Calculated properties

1. bare m-ZrO2(-111) surface, surface Zr atom (bonded to 6 O, and to F of the adsorbate; 0.8 Å below the adsorbate-free surface's top heavy atom; one of 2 alike) beside intact adsorbed ClF3, coverage 0.75 × 10¹⁴ cm⁻²: HSE06 ΔSCF on r2SCAN+rVV10 geometries (remark: its lab check passed, but had no case like this; at best metastable, as a reacted form is lower; less sure for a transition metal in a compound) Zr 3d5/2 CLS relative to the substrate component -0.03 eV